First-principles data

Within HSE06, orthorhombic CaZn4O5 (Cmc21) is found to have a theoretical least direct gap of 3.04 eV, a density of 4.94 g/cm³ and an energy above competing phases of 30 meV/atom.

cubic Th2Ir2O7 (Fd-3m) was studied in r2SCAN, where its density equals 11.06 g/cm³, its energy above competing phases equals 291 meV/atom and its cohesive energy equals 6.57 eV/atom.

monoclinic YBiO4 (P21/c) was studied in HSE06+D3, where its theoretical least direct gap equals 2.66 eV, its theoretical band gap with spin-orbit coupling equals 2.62 eV, its density equals 7.74 g/cm³ and its energy above competing phases equals 9 meV/atom.

Within r²SCAN+rVV10, triclinic CsKPbSnBr2Cl4 (P-1) is found to have a net magnetic moment of 0.00 μB per atom.